With DFT-r2SCAN, we obtain for a neutral lithium interstitial (Li_{i}) in tetragonal Bi2 Cd1 Li2 Mg1 (P-4m2, No. 115) (relative to the pure elements, supercell of 24 atoms) (remark: doubtful) a formation energy E_f of 0.18 eV. Calculations on MgZnCdHgTe4 (I-4) with DFT-r2SCAN yield a G_VRH of 16.13 GPa, a Young's modulus (Voigt–Reuss–Hill average) of 42.87 GPa, an elastic stiffness coefficient c11 of 54.69 GPa, an elastic stiffness coefficient c12 of 35.18 GPa, an elastic stiffness coefficient c13 of 35.07 GPa and an elastic stiffness coefficient c33 of 55.40 GPa. Calculations on gallium on the tin site (GaSn) in rhombohedral In2 O6 Sn1 Sr1 (R3, No. 146) (site fraction 1/4) with PBEsol+D3(BJ) (remark: doubtful: it includes the strain energy of another functional's geometry) yield a substitution energy of 2.21 eV. With DFT-r2SCAN, we obtain for the monoclinic Ni3 Si4 (001) surface (C2/m, No. 12) (film thickness 13.5 Å) an E_vac − EF of 4.48 eV. Calculations on zinc on the vanadium site (Zn_{V}) in cubic Co3 V1 (Pm-3m, No. 221) (site fraction 1/8) with optPBE-vdW (remark: doubtful: it includes the strain energy of another functional's geometry) yield a substitution energy of 1.37 eV. Calculations on a (110) film of MoIr (about 10 Å thick ({100} on the underlying cubic axes), with Co for the outermost Ir) with DFT-r2SCAN (remark: doubtful) yield an E_vac − EF of 4.19 eV. With DFT-HSE06, we obtain for monoclinic Ge2 S4 Se4 Si1 Sn1 (P2, No. 3) a formation energy from the elements of -0.42 eV atom⁻¹. Calculations on a neutral tungsten vacancy (VW) (5-fold site) in triclinic S7 Ta2 Te1 W2 (P1, No. 1) (supercell of 24 atoms) with HSE06+D3(BJ) yield an electronic DOS in a window of about ±0.4 eV centered on the Fermi energy of 0.241 states/eV per atom. With DFT-r2SCAN, we obtain for triclinic Ag1 Al4 Au3 S2 Te6 (P1, No. 1) (remark: doubtful: it includes the strain energy of another functional's geometry) a formation energy from the elements of -0.46 eV atom⁻¹. With DFT-HSE06, we obtain for tetragonal Al2 Au1 Sc3 (P4/mmm, No. 123) an electronic DOS in a window of about ±0.2 eV centered on the Fermi energy of 0.448 states/eV per atom. Calculations on monoclinic Ag1 Al2 Cu1 O4 (P2/m, No. 10) with DFT-HSE06 yield a computed E_gap of 3.01 eV. With DFT-r2SCAN, we obtain for the hexagonal Ag1 S2 Ta1 (10-10) surface (P63/mmc, No. 194) (film thickness 11.4 Å) a γ_surf of 1.06 J/m2. Calculations on orthorhombic Cr5 Mn1 (Cmmm, No. 65) with DFT-r2SCAN yield a computed E_gap of 0.00 eV. With PET-OMat-S (machine-learned potential), we obtain for hexagonal Sn1 Yb1 Zn1 (P63mc, No. 186) (remark: doubtful: it relaxed to a cell whose proportions differ from the given one's by over 8%) a formation energy from the elements of -0.48 eV atom⁻¹. With DFT-HSE06, we obtain for monoclinic Ag4 Pd1 Sn1 (C2/m, No. 12) an electronic DOS in a window of about ±0.2 eV centered on the Fermi energy of 0.261 states/eV per atom. Calculations on KNaLaNbO5 (P4/nmm) with HSE12s yield a computed minimum vertical band gap of 5.329 eV. Calculations on the (11-20) surface of Cd2Zn3S2Se3 (R3m) (8.0 Å film) with PET-OMAD-S (machine-learned potential) yield a γ_surf of 0.34 J/m2. Calculations on the monoclinic Ge4 Ta3 Zr2 (010) surface (P21/c, No. 14) (film thickness 10.4 Å) with BEEF-vdW yield an electronic DOS in a window of about ±0.2 eV centered on the Fermi energy of 0.530 states/eV per atom. Calculations on iron on the manganese site (FeMn) in tetragonal Mn2 Ni9 Pd1 (P4/mmm, No. 123) (25% Fe doping) with DFT-PBEsol yield a lattice parameter a of 3.529 angstrom, a c of 10.61 angstrom, an average distance from the impurity site to the 12 nearest atoms of 2.471 angstrom and a volume change per atom of -0.376 %. With r2SCAN+D3(BJ), we obtain for the (11-20) surface of RbScTe2 (P63/mmc) (4.3 Å film) an electron affinity of 2.92 eV. Calculations on bromine on the selenium site (BrSe) (8-fold site) in orthorhombic Pd3 Se2 (Cmcm, No. 63) (site fraction 1/12) with rev-vdW-DF2 yield a substitution energy of 0.25 eV. With DFT-r2SCAN, we obtain for tetragonal Rh1 Ta1 (P4/mmm, No. 123) a cell volume per atom of 15.6 Å^3/atom. Calculations on a substitutional scandium impurity (ScCo) in cubic Co (Fm-3m, No. 225) (site fraction 1/27) with DFT (LDA) (remark: doubtful: it includes the strain energy of another functional's geometry) yield a substitution energy of -0.27 eV. With DFT (LDA), we obtain for palladium on the cobalt site (PdCo) in tetragonal Co2 Si2 Zr1 (I4/mmm, No. 139) (site fraction 1/10) (remark: doubtful: it includes the strain energy of another functional's geometry) a substitution energy of 0.45 eV. With DFT-r2SCAN, we obtain for neutral antisite tellurium on the nickel sublattice (TeNi) in rhombohedral Ni1 O2 Te1 (R-3m, No. 166) (supercell of 32 atoms) an electronic DOS in a window of about ±0.4 eV centered on the Fermi energy of 0.173 states/eV per atom, a spin polarization near the Fermi level of 3.45 % and a maximum local spin moment of 1.647 μ_B. With DFT-HSE06, we obtain for yttrium on the lanthanum site (YLa) in tetragonal Ba1 La2 S5 Zn1 (I4/mcm, No. 140) (site fraction 1/8) a substitution energy of 0.52 eV. Calculations on monoclinic ordered In0.5Ga2.5S4 (P2/m, No. 10) with rev-vdW-DF2 yield an electronic DOS in a window of about ±0.4 eV centered on the Fermi energy of 0.195 states/eV per atom and an alloy formation enthalpy from the R-3m parent compounds In3S4 and Ga3S4 of 11.92 meV atom⁻¹. With DFT-r2SCAN, we obtain for the trigonal Al3 Ru6 Ta1 Ti2 (10-10) surface (P-3m1, No. 164) (film thickness 11.1 Å) a computed E_gap of 0.00 eV. With DFT-r2SCAN, we obtain for neutral antisite indium on the manganese sublattice (InMn) in rhombohedral Ge1 In2 Mn1 O6 (R3, No. 146) (relative to the pure elements, supercell of 40 atoms) a formation energy E_f of 1.65 eV. Calculations on rhombohedral Ac1 Na1 Po2 (R-3m, No. 166) with DFT-PBEsol yield a computed minimum vertical band gap of 1.617 eV. Calculations on cubic Co3 Hf12 Pt1 (Fm-3, No. 202) with DFT-PBEsol yield a cell volume per atom of 18.2 Å^3/atom. Calculations on the (110) surface of Ti4CoZn3 (P4/mmm) (4.3 Å film) with DFT-HSE06 (remark: doubtful) yield an E_vac − EF of 4.15 eV.